Calculated properties

Compound; Symmetry; Case; Method; Result
La4Cu2O; I4/mmm; substitutional fluorine impurity at the oxygen site, 1 in 5; vdW-DF-C09; density of states within about 0.4 eV of the Fermi energy 0.811 states/eV per atom
Ti8Al3; C2/m; substitutional gallium impurity at the aluminum site (next to 12 Ti), 1 in 9; r2SCAN; "a 9.377 Å; b lattice parameter 3.908 Å; c lattice constant 10.22 Å; average distance from the dopant site to its 12 nearest neighbors 2.859 Å; relative change in volume per atom -0.288 %"
PtPdTe3S; -; Ni substituting for Pt in a sheet, 1 in 4; r2SCAN+rVV10; "a 3.893 Å; thickness between the outermost atoms 7.944 Å; average distance from the dopant site to its 6 nearest neighbors 2.589 Å; relative variation of the area per atom -1.346 %"
PdAuSn4; P4/mmm; -; PET-OMAD-S (machine-learned potential); "elastic tensor component C44 7.27 GPa; ν_VRH 0.436"